Q: What does PBEsol give for wurtzite cadmium selenide (P63mc) ((10-10) in-plane biaxial strain of -0.5%)?
A: The theoretical band gap is 0.53 eV.
In the lab, unstrained CdSe (α, P63mc) shows a band gap of 1.74 eV (298 K).

Q: What does r2SCAN+SOC give for K4NaLi3S2Se2 (Fmm2)?
A: The theoretical band gap is 3.19 eV.

Task: estimate the vdW-DF3-opt1 result for WRu2Zn (Fm-3m) (under 7.5 GPa).
Answer: theoretical band gap 0.00 eV

Q: What does HSE06 give for InAl4P5 (R3m) ((0001) in-plane biaxial strain of -0.5%)?
A: The theoretical band gap is 1.74 eV.